{"compound": "amorphous InGaZnO4", "system": "O atom (neighbours Ga at 1.85 Å (which has 4 O), In at 2.15 Å (6 O), In at 2.37 Å (4 O), In at 2.44 Å (4 O); 3.06 Å from the defect) at an O vacancy (charge 0; the missing O was bonded to 2 In and 1 Zn; nearest metals In at 1.7 Å, In at 2.0 Å, Zn at 2.6 Å, Ga at 3.4 Å and Ga at 3.7 Å), 1 eV broadening, energy scale calibrated to ZnO's measured peak", "method": "r²SCAN with a full core hole", "remark": "such values missed their lab check; a learned potential made the glass", "O K-edge onset energy (σ = 0.25 Mb) [eV]": 531.23, "center of gravity of the O K-edge absorption from 528 to 548 eV [eV]": 538.14, "energy of the 1st of 4 peaks in the oxygen K-edge X-ray absorption spectrum [eV]": 534.0, "photon energy of O K-edge absorption peak 2 of 4 [eV]": 536.6, "O K-edge absorption peak energy (3rd of 4 peaks) [eV]": 539.7, "photon energy of the 4th of 4 absorption maxima at the oxygen K edge [eV]": 544.8}